DFT results

Formula	Symmetry	Functional	Result
W3MoSe8	Pmm2	rev-vdW-DF2	unit cell dimension a 3.302 Å; b-axis length 13.08 Å; cell parameter along the c axis 5.720 Å
Sc4InN5	R-3m	PET-OMat-S (machine-learned potential)	formation enthalpy -1.51 eV atom⁻¹